HSE06 on r2SCAN geometries gives an In atom (bonded to 6 O; 3.36 Å from the defect) at interstitial H (charge +1; as a hydroxyl; nearest metals Zn at 2.5 Å, In at 2.6 Å, Zn at 2.6 Å, Zn at 2.6 Å and In at 3.0 Å) in amorphous indium-zinc oxide (1:2 In:Zn) (remark: such values missed their lab check, which had only other elements; a learned potential made the glass; includes a lasting rearrangement of the glass; the sign means little, as η is near 1) a nuclear quadrupole interaction constant C_Q(¹¹⁵In) of -120 MHz.
HSE06 on r2SCAN geometries predicts that an In atom (bonded to 6 O; 2.73 Å from the defect) at interstitial H (charge -1; as a hydroxyl; nearest metals In at 2.5 Å, In at 2.6 Å, In at 2.7 Å, Ga at 2.8 Å and Ga at 3.1 Å) in amorphous indium-gallium oxide (2:1 In:Ga) (remark: such values missed their lab check, which had only other elements; a learned potential made the glass; metals trap two of the electrons, and in HSE06 such forms are almost never as stable as charge +1; includes a lasting rearrangement of the glass) has a nuclear quadrupole interaction constant C_Q(¹¹⁵In) of 210 MHz.
r2SCAN predicts that an In atom (bonded to 5 O; 2.78 Å from the defect) at interstitial H (charge -1; as a hydroxyl; nearest metals Zn at 2.3 Å, Zn at 2.4 Å, Zn at 2.5 Å, Zn at 2.5 Å and Zn at 2.5 Å) in amorphous indium-zinc oxide (1:3 In:Zn) (remark: such values missed their lab check, which had only other elements; a learned potential made the glass; it may ionize in a larger cell; metals trap two of the electrons, and in HSE06 such forms are almost never as stable as charge +1) has a nuclear quadrupole interaction constant C_Q(¹¹⁵In) of 352 MHz and an asymmetry η_Q of the quadrupole coupling tensor of 0.26.
HSE06 on r2SCAN geometries gives an In atom (with a share of the trapped electrons; neighbours O at 2.16, 2.17 and 2.21 Å; nearest metal Zn at 2.77 Å; 1.7 Å from the defect) at an O vacancy (charge 0; the missing O was bonded to 2 In and 2 Zn; nearest metals In at 1.7 Å, Zn at 1.9 Å, Zn at 2.1 Å, In at 2.9 Å and Zn at 3.2 Å) in amorphous In-Zn oxide (In:Zn = 1:5) (remark: such values missed their lab check, which had only other elements; a learned potential made the glass; it may ionize in a larger cell) a nuclear quadrupole interaction constant C_Q(¹¹⁵In) of 356 MHz and an asymmetry η_Q of the quadrupole coupling tensor of 0.35.
HSE06 on r2SCAN geometries predicts that an In atom (bonded to 6 O; 2.57 Å from the defect) at interstitial H (charge -1; as a hydroxyl; nearest metals In at 2.5 Å, In at 2.6 Å, In at 2.6 Å, In at 2.8 Å and In at 2.9 Å) in amorphous indium-zinc oxide (5:1 In:Zn) (remark: such values missed their lab check, which had only other elements; a learned potential made the glass; it may ionize in a larger cell; metals trap two of the electrons, and in HSE06 such forms are almost never as stable as charge +1) has a nuclear quadrupole interaction constant C_Q(¹¹⁵In) of 251 MHz.
HSE06 on r2SCAN geometries predicts that an In atom (bonded to 5 O; to 6 O without the defect; 3.94 Å from the defect) at an O vacancy (charge +2; the missing O was bonded to 3 In and 1 Zn; nearest metals In at 2.3 Å, Zn at 2.4 Å, In at 2.7 Å, In at 2.8 Å and In at 3.0 Å) in amorphous In-Zn oxide (In:Zn = 2:1) (remark: such values missed their lab check, which had only other elements; a learned potential made the glass; includes a lasting rearrangement of the glass) has a nuclear quadrupole interaction constant C_Q(¹¹⁵In) of 270 MHz.
LAK on r2SCAN geometries gives an In atom (bonded to 6 O; 3.36 Å from the defect) at an O vacancy holding two H (charge 0; as two H on metals; the missing O was bonded to 3 In and 1 Zn; nearest metals In at 2.2 Å, Zn at 2.2 Å, In at 2.3 Å, In at 2.5 Å and Ga at 3.2 Å) in amorphous InGaZnO_x (In/Ga/Zn molar ratio 4/1/1) (remark: such values missed their lab check, which had only other elements; a learned potential made the glass) a nuclear quadrupole interaction constant C_Q(¹¹⁵In) of 234 MHz.
LAK on r2SCAN geometries predicts that an In atom (bonded to 5 O; 3.32 Å from the defect) at an O vacancy holding one H (charge +1; as H on metal; the missing O was bonded to 3 In and 1 Zn; nearest metals In at 2.2 Å, In at 2.5 Å, Zn at 2.5 Å, In at 2.5 Å and In at 3.0 Å) in amorphous InGaZnO_x (In/Ga/Zn molar ratio 1/3/6) (remark: such values missed their lab check, which had only other elements; a learned potential made the glass) has a nuclear quadrupole interaction constant C_Q(¹¹⁵In) of -141 MHz.
r2SCAN with semicore states gives an In atom (bonded to 6 O at 2.14 to 2.36 Å) in amorphous In-Ga oxide (In:Ga = 1:2) (defect-free, quenched sample 4) (remark: such values missed their lab check, which had only other elements; a learned potential made the glass; the sign means little, as η is near 1) a nuclear quadrupole interaction constant C_Q(¹¹⁵In) of 111 MHz.
HSE06 on r2SCAN geometries predicts that an In atom (bonded to 6 O; 2.50 Å from the defect) at interstitial H (charge -1; as a hydroxyl; nearest metals Zn at 2.3 Å, In at 2.5 Å, Zn at 2.6 Å, In at 2.8 Å and In at 2.8 Å) in amorphous InGaZnO_x (In/Ga/Zn molar ratio 2/1/3) (remark: such values missed their lab check, which had only other elements; a learned potential made the glass; it may ionize in a larger cell; metals trap two of the electrons, and in HSE06 such forms are almost never as stable as charge +1; the sign means little, as η is near 1) has a nuclear quadrupole interaction constant C_Q(¹¹⁵In) of 73 MHz.
r2SCAN with semicore states gives an In atom (bonded to 6 O at 2.16 to 2.25 Å) in amorphous indium-gallium oxide (1:5 In:Ga) (pristine structure from quench run 4) (remark: such values missed their lab check, which had only other elements; a learned potential made the glass) a nuclear quadrupole interaction constant C_Q(¹¹⁵In) of -134 MHz.
r2SCAN gives an In atom (neighbours O at 2.07, 2.11, 2.14 and 2.34 Å; H at 1.73 Å; nearest metal In at 3.45 Å; 1.73 Å from the defect) at interstitial H (charge -1; as H on metal; nearest metals In at 1.7 Å, In at 2.0 Å, In at 3.0 Å, In at 3.3 Å and In at 3.4 Å) in amorphous indium-gallium oxide (3:1 In:Ga) (remark: such values missed their lab check, which had only other elements; a learned potential made the glass; usually not the lowest form at this charge) a nuclear quadrupole interaction constant C_Q(¹¹⁵In) of -241 MHz and an asymmetry η_Q of the quadrupole coupling tensor of 0.34.